[a collision-limit estimate on CCSD(T)//PBE0-D3(BJ)] the gas-phase reaction GaF3(NH3) → GaF3 + NH3 (remark: not checked against measurements): common logarithm of an upper bound on the high-pressure-limit rate constant in s⁻¹ at 200 °C = 0.0, common logarithm of an upper bound on the high-pressure-limit rate constant in s⁻¹ at 300 °C = 3.0, common logarithm of an upper bound on the high-pressure-limit rate constant in s⁻¹ at 400 °C = 5.0
[a collision-limit estimate on ωB97M-V//PBE0-D3(BJ)] gas-phase reaction BCpMe2 → BCpMe + Me (remark: not checked against measurements): common logarithm of an upper bound on the high-pressure-limit rate constant in s⁻¹ at 200 °C = -25.9, common logarithm of an upper bound on the high-pressure-limit rate constant in s⁻¹ at 300 °C = -18.1, common logarithm of an upper bound on the high-pressure-limit rate constant in s⁻¹ at 400 °C = -12.7
[a collision-limit estimate on ωB97M(2)//PBE0-D3(BJ)] gas-phase reaction HfPh(NMe2)3 → Hf(NMe2)3 + Ph (remark: not checked against measurements): common logarithm of an upper bound on the high-pressure-limit rate constant in s⁻¹ at 200 °C = -24.0, common logarithm of an upper bound on the high-pressure-limit rate constant in s⁻¹ at 300 °C = -16.4, common logarithm of an upper bound on the high-pressure-limit rate constant in s⁻¹ at 400 °C = -11.1
[a collision-limit estimate on ωB97M-V//PBE0-D3(BJ)] gas-phase reaction [Ga(OMe)3]2 → 2 Ga(OMe)3 (remark: not checked against measurements): common logarithm of an upper bound on the high-pressure-limit rate constant in s⁻¹ at 200 °C = -2.8, common logarithm of an upper bound on the high-pressure-limit rate constant in s⁻¹ at 300 °C = 1.1, common logarithm of an upper bound on the high-pressure-limit rate constant in s⁻¹ at 400 °C = 3.8
[a collision-limit estimate on CCSD(T)//PBE0-D3(BJ)] the gas-phase reaction [SnF2]2 → 2 SnF2 (remark: not checked against measurements): common logarithm of an upper bound on the high-pressure-limit rate constant in s⁻¹ at 200 °C = 1.0, common logarithm of an upper bound on the high-pressure-limit rate constant in s⁻¹ at 300 °C = 3.9, common logarithm of an upper bound on the high-pressure-limit rate constant in s⁻¹ at 400 °C = 6.0
[a collision-limit estimate on PBE0-D3(BJ)] gas-phase reaction Ga(acnac) → Ga + acnac, acnac: 4-methylamino-3-penten-2-onato (remark: not checked against measurements): common logarithm of an upper bound on the high-pressure-limit rate constant in s⁻¹ at 200 °C = -25.6, common logarithm of an upper bound on the high-pressure-limit rate constant in s⁻¹ at 300 °C = -18.2, common logarithm of an upper bound on the high-pressure-limit rate constant in s⁻¹ at 400 °C = -12.9
[a collision-limit estimate on ωB97M-V//PBE0-D3(BJ)] the gas-phase reaction Ir(CO)4 → Ir(CO)3 + CO (remark: not checked against measurements): common logarithm of an upper bound on the high-pressure-limit rate constant in s⁻¹ at 200 °C = 4.9, common logarithm of an upper bound on the high-pressure-limit rate constant in s⁻¹ at 300 °C = 7.3, common logarithm of an upper bound on the high-pressure-limit rate constant in s⁻¹ at 400 °C = 8.9
[a collision-limit estimate on PBE0-D3(BJ)] gas-phase reaction GaCl2(OCH2CF3) → GaCl2 + OCH2CF3 (remark: not checked against measurements): common logarithm of an upper bound on the high-pressure-limit rate constant in s⁻¹ at 200 °C = -18.4, common logarithm of an upper bound on the high-pressure-limit rate constant in s⁻¹ at 300 °C = -11.7, common logarithm of an upper bound on the high-pressure-limit rate constant in s⁻¹ at 400 °C = -7.0
[a collision-limit estimate on ωB97M-V//PBE0-D3(BJ)] gas-phase reaction AlMe2(NH2) → AlMe(NH2) + Me (remark: not checked against measurements): common logarithm of an upper bound on the high-pressure-limit rate constant in s⁻¹ at 200 °C = -21.5, common logarithm of an upper bound on the high-pressure-limit rate constant in s⁻¹ at 300 °C = -14.5, common logarithm of an upper bound on the high-pressure-limit rate constant in s⁻¹ at 400 °C = -9.7
[a collision-limit estimate on PBE0-D3(BJ)] the gas-phase reaction [GaCl2(NEtMe)]2 → 2 GaCl2(NEtMe) (remark: not checked against measurements): common logarithm of an upper bound on the high-pressure-limit rate constant in s⁻¹ at 200 °C = -4.2, common logarithm of an upper bound on the high-pressure-limit rate constant in s⁻¹ at 300 °C = 0.2, common logarithm of an upper bound on the high-pressure-limit rate constant in s⁻¹ at 400 °C = 3.3
[a collision-limit estimate on ωB97M(2)//PBE0-D3(BJ)] gas-phase reaction Li(iPrCp) → Li + iPrCp (remark: not checked against measurements): common logarithm of an upper bound on the high-pressure-limit rate constant in s⁻¹ at 200 °C = -20.9, common logarithm of an upper bound on the high-pressure-limit rate constant in s⁻¹ at 300 °C = -14.3, common logarithm of an upper bound on the high-pressure-limit rate constant in s⁻¹ at 400 °C = -9.6
[a collision-limit estimate on ωB97M(2)//PBE0-D3(BJ)] the gas-phase reaction Si(CH2Ph)(OMe)3 → Si(OMe)3 + CH2Ph (remark: not checked against measurements): common logarithm of an upper bound on the high-pressure-limit rate constant in s⁻¹ at 200 °C = -19.9, common logarithm of an upper bound on the high-pressure-limit rate constant in s⁻¹ at 300 °C = -12.9, common logarithm of an upper bound on the high-pressure-limit rate constant in s⁻¹ at 400 °C = -7.9